Q: What does PW91 give for Mn2ReCSn (space group P4/mmm) (+1% biaxial strain in the (001) plane, other dimensions held)?
A: The total magnetic moment per atom is 0.62 μB/atom.

Q: What does DFT (PBE) give for orthorhombic C1 Si1 Sn1 V1 (space group Pmm2) (remark: not the ground state)?
A: The total magnetic moment per atom is 0.44 μB/atom.

Q: What does DFT-LDA give for cubic Mo1 O1 S1 (space group F-43m) (+3.6% shear strain between [001] and [110])?
A: The total magnetic moment per atom is 0.66 μB/atom.

Task: estimate the PBE+U result for monoclinic Cr2 Ga2 O7 Sr1 (space group C2/c).
Answer: total magnetic moment per atom 0.50 μB/atom

Task: estimate the vdW-DF-cx result for CuRuCoNi (space group F-43m).
Answer: total magnetic moment per atom 0.89 μB/atom

Task: estimate the RPBE result for Ba2MnMoO6 (space group Fm-3m) (+4.5% biaxial strain in the (001) plane).
Answer: total magnetic moment per atom 0.43 μB/atom

Task: estimate the DFT-LDA result for VSSe (space group P-6m2).
Answer: total magnetic moment per atom 0.16 μB/atom

Q: What does DFT-LDA give for orthorhombic Nb1 Se4 V1 (space group Cmmm)?
A: The total magnetic moment per atom is 0.00 μB/atom.

Q: What does RPBE give for CuTi (space group Pm-3m) (on the lattice of CuZr) (remark: doubtful)?
A: The total magnetic moment per atom is 0.50 μB/atom.

Q: What does DFT (PBEsol) give for monoclinic As2 Cu2 O7 (space group C2/m)?
A: The total magnetic moment per atom is 0.16 μB/atom.

Task: estimate the DFT (PBE) result for hexagonal perovskite RbNiCl3 (-1% uniaxial strain along [0001]).
Answer: total magnetic moment per atom 0.40 μB/atom

Task: estimate the PW91 result for orthorhombic Fe2 Pd3 Pt3 (space group Cmmm) (at 20 GPa).
Answer: total magnetic moment per atom 1.02 μB/atom

Q: What does r2SCAN meta-GGA give for TiTaO4 (space group Cmmm)?
A: The total magnetic moment per atom is 0.14 μB/atom.

Task: estimate the DFT (PBEsol) result for TlAgNiF4 (space group I4mm).
Answer: total magnetic moment per atom 0.29 μB/atom

Task: estimate the r2SCAN meta-GGA result for cubic Al1 Mn4 O8 Zn1 (space group F-43m).
Answer: total magnetic moment per atom 1.21 μB/atom

Task: estimate the r2SCAN meta-GGA result for monoclinic Fe1 O6 V1 Zr1 (space group C2/m).
Answer: total magnetic moment per atom 0.00 μB/atom

Q: What does MS2 give for CrFe2Co2Ni7 (space group P-4m2)?
A: The total magnetic moment per atom is 1.23 μB/atom.

Task: estimate the revPBE result for monoclinic Mn3 Pb2 V3 (space group Pm) (on the lattice of V3Mn3Sn2) (remark: doubtful).
Answer: total magnetic moment per atom 0.50 μB/atom

Task: estimate the rSCAN result for rhombohedral Cl6 Li2 Re1 (space group R-3) (remark: not the ground state).
Answer: total magnetic moment per atom 0.33 μB/atom

Task: estimate the PBEsol+U result for tetragonal Cl7 K3 Mn2 (space group I4/mmm).
Answer: total magnetic moment per atom 0.83 μB/atom

Q: What does DFT (PBEsol) give for rhombohedral Cd1 Eu1 (space group R-3m)?
A: The total magnetic moment per atom is 3.77 μB/atom.

Task: estimate the DFT (PBEsol) result for K2AgNiF6 (space group Fm-3m).
Answer: total magnetic moment per atom 0.10 μB/atom

Q: What does r2SCAN meta-GGA give for MnS (space group Cmc21) (on the lattice of MnSe)?
A: The total magnetic moment per atom is 0.00 μB/atom.

Q: What does DFT-LDA give for tetragonal Cr2 O4 Zn1 (space group I41/amd) (+2.25% biaxial strain in the (001) plane, other dimensions held)?
A: The total magnetic moment per atom is 0.00 μB/atom.